CoPd2K2S4 [Fmmm, orthorhombic] was studied in MACE-MPA-0 (machine-learned potential), where its incompressibility equals 18 GPa.

Zr4FeGa [P4/mcc] was studied in MACE-MPA-0 (machine-learned potential), where its incompressibility equals 95 GPa.

GaAuS2 [Cc, monoclinic] was studied in PET-MAD-S 1.6+D3(BJ) (machine-learned potential), where its incompressibility equals 36 GPa.

Tl2SrS2 [R-3m, rhombohedral] was studied in rVV10, where its incompressibility equals 30 GPa.